{"compound": "Os3Mg on amorphous ZrO2", "method": "DFT-r2SCAN", "remark": "a learned potential made the glass", "work function of the parted electrode [eV]": 3.51, "unrelaxed work of separation [J/m²]": 3.01}
{"compound": "film of orthorhombic Mo₂C(101) on face-centered cubic Pd(110)", "method": "r2SCAN+rVV10", "work of separation [J/m²]": 4.70, "shortest distance across [Å]": 2.11, "contact potential [eV]": -0.797}
{"compound": "InOCl/PtSTe van der Waals heterostructure", "method": "r2SCAN+rVV10 with HSE06 band edges", "remark": "this method failed a lab check: barrier for holes", "hole barrier from the lower sheet into the upper [eV]": 3.68}
{"compound": "film of α-Th(110) on cubic InAs(110)", "method": "r2SCAN+rVV10", "shortest distance across [Å]": 2.89, "interface dipole [eV]": -1.38}
{"compound": "film of hexagonal SrPd₅(10-10) on defect chalcopyrite ZnAl₂Se₄(100)", "method": "r2SCAN+rVV10", "shortest distance across [Å]": 2.35, "interface dipole [eV]": -0.476}
{"compound": "film of CaFe2O4-type SrY₂O₄(100) on trigonal BiPO₄(0001)", "method": "r2SCAN+rVV10", "work of separation [J/m²]": 1.73, "shortest distance across [Å]": 2.11, "interface dipole [eV]": -2.95}
{"compound": "film of cubic TiN(100) on rhombohedral RbDyS₂(10-14)", "method": "r2SCAN+rVV10", "remark": "this method failed a lab check: work of separation", "work of separation [J/m²]": 0.733}
{"compound": "AlPt on amorphous HfO2", "method": "r2SCAN with HSE06 band edges", "remark": "a learned potential made the glass; doubtful", "hole barrier [eV]": 3.75}
{"compound": "Pmc21 ScAlN2(010) [wurtzite (10-10)] on Pnnm In4Se3(010), fit 2", "method": "r2SCAN+rVV10 with HSE06 band edges", "valence offset (film less substrate) [eV]": -1.34, "conduction offset (film less substrate) [eV]": 2.25}
{"compound": "film of orthorhombic BaAg₂(112) on bcc Cs(110)", "method": "r2SCAN+rVV10", "work of separation [J/m²]": 0.536, "shortest distance across [Å]": 3.55, "contact potential [eV]": 0.661}
{"compound": "film of cubic ZrMo₂(100) on trigonal Ag₂BaS₂(0001)", "method": "r2SCAN+rVV10", "remark": "this method failed a lab check: work of separation", "work of separation [J/m²]": 2.73}
{"compound": "film of cubic TiC(100) on rhombohedral SrZrN₂(10-14)", "method": "r2SCAN+rVV10", "shortest distance across [Å]": 2.06, "interface dipole [eV]": 1.74}